Within HSE06 hybrid DFT, missing O atom near the interface of amorphous La2O3 with amorphous SiO2 (0.3 Å into the amorphous SiO2 from interface 1, total charge +2, reaction: H in the O vacancy + H on a nearby anion → the vacancy + H2) (remark: one path at one site in one model; the end was held apart, and is no minimum; the H2 is bound to the site; the reactants have a lower arrangement; not checked against measurements) is found to have an energy change of the reaction (products minus reactants) of 1.86 eV.
an intact Si–O bond near the interface between Si4O5N2 and Si(001) (1.4 Å into the amorphous Si4O5N2 from interface 1, total charge 0, reaction: among the atoms of Si-O + H2O, a step that breaks O-H and forms Si-O and O-H) was studied in r2SCAN meta-GGA (remark: one path at one site in one model; not checked against measurements), where its energy change of the reaction (products minus reactants) equals 0.91 eV.
Within r2SCAN meta-GGA, a regular Si–O bond near the interface of orthorhombic-phase Hf0.5Zr0.5O2(100) on amorphous SiO2 (0.6 Å into the amorphous SiO2 from interface 1, total charge 0, reaction: among the atoms of Si-O + NH3, a step that breaks Hf-O, Hf-O and N-H and forms Hf-O and O-H) (remark: one path at one site in one model; not checked against measurements) is found to have an energy change of the reaction (products minus reactants) of 2.49 eV.
Within HISS, V_O near the m-HfO2(001)/a-SiO2 interface (2.2 Å into the amorphous SiO2 from interface 1, total charge 0, reaction: among the atoms of Si-Si + HCl, a step that breaks Si-Si and Cl-H and forms Hf-Cl, Hf-O, Si-Cl, Si-O and Si-H) (remark: one path at one site in one model; not checked against measurements) is found to have an energy change of the reaction (products minus reactants) of -2.50 eV.
an N vacancy near the Si3N4/polar-Al0.25Ga0.75N interfaces (5.3 Å into the amorphous Si3N4 from interface 2, the N face, (000-1), of Al0.25Ga0.75N against Si3N4, total charge +2, reaction: H in the N vacancy → the vacancy + H on a nearby anion) was studied in r2SCAN meta-GGA (remark: one path at one site in one model; the products have a lower arrangement; not checked against measurements), where its energy change of the reaction (products minus reactants) equals 0.55 eV.
an O vacancy near the interface of Al2O3 on As-terminated GaAs(001) (2.2 Å into the amorphous Al2O3 from interface 1, the upper As-terminated (001) face of GaAs against Al2O3, total charge +1, reaction: H in the O vacancy → the vacancy + H on a nearby anion) was studied in HSE06 hybrid DFT (remark: one path at one site in one model; an end point may not be fully relaxed; not checked against measurements), where its energy change of the reaction (products minus reactants) equals 1.51 eV.
Within r2SCAN meta-GGA, unsaturated Si bond on an Si atom bonded to one Ge, one O and one Si near the interface of HfO2/SiO2 on Si0.5Ge0.5(001) with the in-plane lattice constant of Si (0.4 Å into the Si0.5Ge0.5 from interface 4, the lower (001) face of Si0.5Ge0.5 against SiO2, total charge 0, reaction: Si• + H2O → Si-OH + H) (remark: one path at one site in one model; the released atom ends up bonded, not free; not checked against measurements) is found to have an energy change of the reaction (products minus reactants) of -0.23 eV.